Compound	Symmetry	Functional	Result
Y₈Si₇O₂₈N	#8	r2SCAN0	mass per unit volume 4.09 g cm⁻³; energy relative to competing phases 77 meV atom⁻¹
Ta4TeSe	P4mm	r2SCAN+D4	mass per unit volume 12.61 g cm⁻³; energy relative to competing phases 22 meV atom⁻¹; total density of states (TDOS) at EF 0.79 per eV per atom
Ca₃Zr₄VAs₈O₃₂	#42	B3LYP	mass per unit volume 4.56 g cm⁻³; energy relative to competing phases 90 meV atom⁻¹
TiHf₂N	#71	DFT-r2SCAN	mass per unit volume 10.72 g cm⁻³; energy relative to competing phases 60 meV atom⁻¹; cohesive energy (E_coh) 6.57 eV/atom; total density of states (TDOS) at EF 0.45 per eV per atom
Mg2Al2Te2S3	P-3m1	r2SCAN+rVV10	mass per unit volume 3.50 g cm⁻³; energy relative to competing phases 36 meV atom⁻¹; cohesive energy (E_coh) 3.97 eV/atom
LiCsTeO₄	#82	DFT-r2SCAN	mass per unit volume 3.84 g cm⁻³; energy relative to competing phases 45 meV atom⁻¹; cohesive energy (E_coh) 3.83 eV/atom
ordered In₀.₅Al₀.₅Sb	#115	DFT-r2SCAN	mass per unit volume 4.98 g cm⁻³; energy relative to competing phases 9 meV atom⁻¹; cohesive energy (E_coh) 3.02 eV/atom
MnMgTe₂	#33	r2SCAN+rVV10	mass per unit volume 4.31 g cm⁻³; energy relative to competing phases 20 meV atom⁻¹; cohesive energy (E_coh) 3.35 eV/atom